DFT results

Within LDA, triclinic ordered GaAlSTe1.5Se0.5 (P1) (remark: doubtful: it includes the strain energy of another functional's geometry) is found to have an energy of formation of -0.6 eV per atom. Within GGA-PBEsol, tetragonal Au6Cu (I4/mmm) (remark: doubtful: the cells may differ in a second way, such as a distortion that only some of them made, so their differences needn't come from the stated change) is found to have an energy of formation of 0.0 eV per atom. Rh4P4SeS3 (R3) was studied in BEEF-vdW, where its energy of formation equals -0.7 eV per atom. Within PET-MAD-S 1.6 (machine-learned potential), tetragonal HfTaSi (P4/nmm) is found to have an energy of formation of -0.7 eV per atom.